{"formula": "ordered Hf0.875Zr0.125O2", "sg": "P1", "case": "Vac_Zr center", "xc": "r²SCAN with HSE06 band edges", "ZPL position for electron capture by a center of charge -3 [eV]": 4.06, "Franck–Condon shift for electron capture at charge -3 [eV]": 1.56, "mean energy of the phonons coupled to electron capture by a center of charge -3 [meV]": 55, "lower bound to the Huang-Rhys S factor for electron capture at a centre in charge state -3": 28.6, "configuration-coordinate crossing-point barrier for electron capture by the -3 charge state [eV]": 1.00, "vertical emission energy for radiative electron capture by the -3 state [eV]": 2.50}
{"formula": "Y2BaSi2O7F2", "sg": "P-1", "case": "Vac_O center, atomic position 2i: 0.29, 0.55, 0.64", "xc": "r²SCAN with HSE06 band edges", "remark": "further charges may be stable", "ZPL position for electron capture by a center of charge +1 [eV]": 3.73, "Franck–Condon shift for electron capture at charge +1 [eV]": 1.49, "mean energy of the phonons coupled to electron capture by a center of charge +1 [meV]": 65, "lower bound to the Huang-Rhys S factor for electron capture at a centre in charge state +1": 22.9, "configuration-coordinate crossing-point barrier for electron capture by the +1 charge state [eV]": 0.85, "vertical emission energy for radiative electron capture by the +1 state [eV]": 2.24}